YSi3 in Cmcm / r2SCAN meta-GGA / C44 66.9 GPa / C55 82.9 GPa / C66 65.6 GPa
ScTiIrCu in F-43m / r2SCAN meta-GGA / C11 191 GPa / C12 142 GPa / C44 55.9 GPa